Within r2SCAN+rVV10, the reaction H* → H(g) (desorption of a radical) at a surface As adatom on otherwise clean GaAs(111)B-2×2 (with a bare neighbouring As atom, 1.66 nm² surface cell) (remark: the surface rearranged as it relaxed) is found to have a length of the As-H bond before it breaks of 1.53 Å.